First-principles data

* Cd₃Mg₂S₃Se₂ (R3m): r2SCAN meta-GGA cell volume per atom 25.7 Å³/atom
* ScMn2Si2 (I4/mmm): HSE06 hybrid DFT DOS within ~0.2 eV of EF 0.242 states/eV per atom, DOS spin polarization near EF -23.73 %, largest local magnetic moment (spin contribution) 3.885 Bohr magnetons